Computed values

[DFT-PBE] α-CdSO4 [Pmn21], (100) surface, 13.2 Å film: calculated band gap = 2.79 eV
[DFT-HSE06] CsAg2Cl2I [P2_1/m, No. 11]: calculated band gap = 3.49 eV
[HSE06@PBE] Li2TaNbO6 [R-3, No. 148]: calculated band gap = 4.83 eV
[HSE06@PBE] alpha-CsCl [Pm-3m], (110) surface, 17.3 Å film: calculated band gap = 5.68 eV [measured: bulk CsCl (Pm-3m): band gap = 8.2 eV]
[DFT-PBE] PtPdNi2Si3Ge [Pm, No. 6]: calculated band gap = 0.00 eV
[DFT-r2SCAN] InGaSeTe [R3m, No. 160], 2D sheet, layer count 2: calculated band gap = 1.44 eV
[HSE06@PBE] Ga2SeS [P6_3mc, No. 186], 2D sheet, 1 monolayer: calculated band gap = 3.11 eV
[HSE06@PBE] CdBiO2Cl [P2_1/m, No. 11], 2D sheet, 1 monolayer: calculated band gap = 4.26 eV